DFT results

InGaZnO<sub>4</sub> in a low-density amorphous state at 5.24 g/cm³, metal with a share of the trapped electrons at an O vacancy (charge 0) by HSE06 on r2SCAN geometries (remark: such values missed their lab check, which had only other elements; a learned potential made the glass; some sites include a lasting rearrangement of the glass) -> size of the quadrupole coupling C_Q of ¹¹⁵In (mean over 19 sites where that is In) 349 MHz, size of the quadrupole coupling C_Q of ¹¹⁵In (lowest of 19 sites where that is In) 188 MHz, size of the quadrupole coupling C_Q of ¹¹⁵In (highest of 19 sites where that is In) 551 MHz, scatter (1σ) of the size of the quadrupole coupling C_Q of ¹¹⁵In (over 19 sites where that is In) 88 MHz, size of the quadrupole coupling C_Q of ¹¹⁵In (mean over the 9 sites where it's bonded to 3 O) 381 MHz, size of the quadrupole coupling C_Q of ¹¹⁵In (mean over the 9 sites where it's bonded to 4 O) 295 MHz